DFT results

compound & system & functional & remark & log10 of the forward rate coefficient in s⁻¹ at 200 °C & log10 of the forward rate coefficient in s⁻¹ at 300 °C & log10 of the forward rate coefficient in s⁻¹ at 400 °C & log₁₀ of the reaction probability per gas-surface collision at 300 °C, without blocking by the layer \\
\hline
loss of one O atom from adsorbed MoO$_2$Br$_2$ to the Mo(110) surface, leaving MoOBr$_2$* and O*, at a CH$_3$ precoverage of 7.1 per nm² & 1.12 nm² cell & harmonic transition-state theory on RPBE//rev-vdW-DF2 & may be too fast, as any rise to the separated fragments isn't counted & 3.7 & 5.3 & 6.4 & -9.9 \\